Task: estimate the GGA-PBE result for a thin film exposing the (11-20) face of CaMg2Bi2 (around 10 Å in thickness).
Answer: electron affinity 3.48 eV

Q: What does GGA-PBE give for the marcasite LiO2(001) surface (thickness t = 5.3 Å)?
A: The average nearest-neighbor distance ⟨dNN⟩ is 1.548 Å, the height difference between the highest and lowest nuclei in the film is 3.692 Å and the shortest nearest-neighbor distance is 1.334 Å.